{"compound": "SrB₂S₄", "space_group": "P2₁/c, monoclinic", "system": "S monovacancy (VS), crystallographic site 4e, x/a = 0.37, y/b = 0.6, z/c = 0.83", "method": "r2SCAN with HSE06 band edges", "remark": "further charges may be stable", "unpaired-spin count for q = +2": 0.00, "unpaired-spin count for q = 0": 0.00, "unpaired-spin count for q = -1": 1, "unpaired-spin count for q = -2": 0.00}
{"compound": "sinoite (Si₂ON₂)", "system": "P-on-O substitution (PO)", "method": "r2SCAN with HSE06 band edges", "unpaired-spin count for q = +3": 0.00, "unpaired-spin count for q = +2": 1, "unpaired-spin count for q = +1": 0.00, "unpaired-spin count for q = 0": 1, "unpaired-spin count for q = -1": 0.00}
{"compound": "Ba₃Al(BO₃)₃", "space_group": "R3̄, rhombohedral", "system": "Ba monovacancy (VBa)", "method": "r2SCAN with HSE06 band edges", "unpaired-spin count for q = -1": 1, "unpaired-spin count for q = -2": 0.00}
{"compound": "ferroelectric LiTaO₃", "space_group": "R3c, rhombohedral", "system": "W-on-Ta substitution (WTa)", "method": "r2SCAN with HSE06 band edges", "unpaired-spin count for q = +1": 0.00, "unpaired-spin count for q = 0": 1, "unpaired-spin count for q = -1": 2, "unpaired-spin count for q = -2": 3}
{"compound": "ordered BaSe₀.₂₅S₀.₇₅", "space_group": "Cmmm, orthorhombic", "system": "N-on-Se substitution (NSe)", "method": "r2SCAN+rVV10 with HSE06 band edges", "unpaired-spin count for q = +1": 2, "unpaired-spin count for q = 0": 1, "unpaired-spin count for q = -1": 0.00}
{"compound": "Cs₂Te₂", "space_group": "Pbam, orthorhombic", "system": "Te monovacancy (VTe)", "method": "r2SCAN+rVV10 with HSE06 band edges", "unpaired-spin count for q = 0": 0.00, "unpaired-spin count for q = -1": 1, "unpaired-spin count for q = -2": 0.00}
{"compound": "ordered PbZr₀.₂Ti₀.₈O₃", "space_group": "Cmm2, orthorhombic", "system": "O monovacancy (VO), 2b site (0, 0.5, 0.89)", "method": "r2SCAN with HSE06 band edges", "remark": "further charges may be stable", "unpaired-spin count for q = +2": 0.00, "unpaired-spin count for q = +1": 1, "unpaired-spin count for q = 0": 0.00}
{"compound": "BaIn₂O₄", "space_group": "P2₁/m, monoclinic", "system": "O self-interstitial (Oᵢ)", "method": "r2SCAN with HSE06 band edges", "unpaired-spin count for q = +2": 0.00, "unpaired-spin count for q = +1": 1, "unpaired-spin count for q = 0": 0.00, "unpaired-spin count for q = -1": 1, "unpaired-spin count for q = -2": 0.00}
{"compound": "Li₄Ca₂MgSi₂N₆", "space_group": "C2/m, monoclinic", "system": "Si monovacancy (VSi)", "method": "r2SCAN with HSE06 band edges", "unpaired-spin count for q = +2": 0.00, "unpaired-spin count for q = +1": 1, "unpaired-spin count for q = 0": 0.00, "unpaired-spin count for q = -3": 1, "unpaired-spin count for q = -4": 0.00}
{"compound": "K3Al2As3", "space_group": "P21/m", "system": "As on Al's site", "method": "r2SCAN+rVV10 with HSE06 band edges", "remark": "further charges may be stable", "unpaired-spin count for q = +1": 1, "unpaired-spin count for q = 0": 0.00, "unpaired-spin count for q = -2": 0.00}
{"compound": "InF₃", "space_group": "R3̄c, rhombohedral", "system": "Cu interstitial defect (Cuᵢ)", "method": "r2SCAN with HSE06 band edges", "remark": "further charges may be stable", "unpaired-spin count for q = +3": 2, "unpaired-spin count for q = +2": 1, "unpaired-spin count for q = +1": 0.00}
{"compound": "ordered Cd₀.₂₅Zn₀.₇₅Se", "space_group": "P4̄m2, tetragonal", "system": "Se self-interstitial (Seᵢ)", "method": "r2SCAN+rVV10 with HSE06 band edges", "unpaired-spin count for q = +1": 1, "unpaired-spin count for q = 0": 0.00}
{"compound": "PdSeO₃", "space_group": "P2₁/m, monoclinic", "system": "Li interstitial defect (Liᵢ)", "method": "r2SCAN+rVV10 with HSE06 band edges", "unpaired-spin count for q = +1": 0.00, "unpaired-spin count for q = 0": 1}
{"compound": "Ca2MgWO6", "space_group": "P21/c", "system": "Ca on Mg's site", "method": "r2SCAN with HSE06 band edges", "remark": "further charges may be stable", "unpaired-spin count for q = +2": 0.00, "unpaired-spin count for q = +1": 1, "unpaired-spin count for q = 0": 0.00}
{"compound": "LiSi₂N₃", "space_group": "Cmc2₁, orthorhombic", "system": "N self-interstitial (Nᵢ)", "method": "r2SCAN with HSE06 band edges", "unpaired-spin count for q = +2": 1, "unpaired-spin count for q = +1": 2, "unpaired-spin count for q = 0": 1, "unpaired-spin count for q = -1": 0.00, "unpaired-spin count for q = -2": 1, "unpaired-spin count for q = -3": 0.00}
{"compound": "Al4SiC4", "space_group": "P63mc", "system": "B on Si's site", "method": "r2SCAN with HSE06 band edges", "remark": "further charges may be stable", "unpaired-spin count for q = 0": 1, "unpaired-spin count for q = -1": 0.00}
{"compound": "double perovskite Ba₂ScTaO₆", "system": "Ti-on-Ta substitution (TiTa)", "method": "r2SCAN with HSE06 band edges", "unpaired-spin count for q = +1": 0.00, "unpaired-spin count for q = 0": 1, "unpaired-spin count for q = -1": 0.00, "unpaired-spin count for q = -2": 1}
{"compound": "TaRuAs", "space_group": "F4̄3m, cubic", "system": "Ta monovacancy (VTa)", "method": "r2SCAN with HSE06 band edges", "unpaired-spin count for q = +1": 0.00, "unpaired-spin count for q = 0": 1, "unpaired-spin count for q = -1": 2, "unpaired-spin count for q = -2": 3, "unpaired-spin count for q = -3": 2}
{"compound": "HgCd3S4", "space_group": "P-43m", "system": "S on Cd's site", "method": "r2SCAN+rVV10 with HSE06 band edges", "remark": "further charges may be stable", "unpaired-spin count for q = +2": 0.00, "unpaired-spin count for q = +1": 1, "unpaired-spin count for q = 0": 0.00, "unpaired-spin count for q = -2": 0.00}
{"compound": "Sr-hardystonite (Sr₂ZnSi₂O₇)", "system": "La-on-Sr substitution (LaSr)", "method": "r2SCAN with HSE06 band edges", "remark": "further charges may be stable", "unpaired-spin count for q = +1": 0.00, "unpaired-spin count for q = 0": 1}
{"compound": "YGaS3", "space_group": "Ama2", "system": "S vacancy, site 4b at 0.25 0.07 0.71", "method": "r2SCAN+rVV10 with HSE06 band edges", "unpaired-spin count for q = +2": 0.00, "unpaired-spin count for q = 0": 0.00, "unpaired-spin count for q = -1": 1, "unpaired-spin count for q = -2": 0.00}
{"compound": "Sc3GaO6", "space_group": "R-3", "system": "Ga vacancy, site 3b at 0 0 0.5", "method": "r2SCAN with HSE06 band edges", "unpaired-spin count for q = -2": 1, "unpaired-spin count for q = -3": 0.00}
{"compound": "pyrochlore Sc₂Si₂O₇", "system": "F-on-O substitution (FO), 48f (0.43, 0.12, 0.12)", "method": "r2SCAN with HSE06 band edges", "remark": "further charges may be stable", "unpaired-spin count for q = +1": 0.00, "unpaired-spin count for q = 0": 1}
{"compound": "NaAlSiO4", "space_group": "Pca21", "system": "Al on Na's site, site 4a at 0.02 0.05 0", "method": "r2SCAN with HSE06 band edges", "remark": "further charges may be stable", "unpaired-spin count for q = +2": 0.00, "unpaired-spin count for q = +1": 1, "unpaired-spin count for q = 0": 0.00}